Simulation summary

Al3P2As (space group #186) by r2SCAN (remark: without LO-TO splitting) → ω_max(Γ) 478 cm⁻¹
Hf2Zr2O (space group #123) by SevenNet-0 (machine-learned potential) (remark: without LO-TO splitting) → ω_max(Γ) 279 cm⁻¹
ordered Ba0.5Sr0.5Se0.5Te0.5 (space group #160) by PET-MAD-S 1.6 (machine-learned potential) (remark: without LO-TO splitting) → ω_max(Γ) 142 cm⁻¹
PtAu2Cu4 (space group I4/mmm) by MACE-MPA-0 (machine-learned potential) (remark: without LO-TO splitting) → ω_max(Γ) 217 cm⁻¹
Pt2Te (space group #194) by PBEsol (remark: without LO-TO splitting) → ω_max(Γ) 170 cm⁻¹
SnSi2Ge3 (space group #8) by r2SCAN (remark: without LO-TO splitting) → ω_max(Γ) 462 cm⁻¹
TiPtSi (space group #216) by PBEsol (remark: without LO-TO splitting) → ω_max(Γ) 295 cm⁻¹
Hf2Si3C5 (space group #44) by r2SCAN (remark: without LO-TO splitting) → ω_max(Γ) 905 cm⁻¹
CaCuGeSi2 (space group #107) by PET-OMat-S (machine-learned potential) (remark: without LO-TO splitting) → ω_max(Γ) 287 cm⁻¹
ordered Cd0.2Zn0.8S0.4Se0.6 (space group #160) by r2SCAN (remark: without LO-TO splitting) → ω_max(Γ) 333 cm⁻¹
MgHgS2 (space group Pmn21), on the lattice of MgHgSe2 by HSE06 (remark: without LO-TO splitting) → ω_max(Γ) 329 cm⁻¹
TiMo7 (space group P4/mmm), -1% biaxial strain in the (001) plane by PET-OMat-S (machine-learned potential) (remark: without LO-TO splitting) → ω_max(Γ) 288 cm⁻¹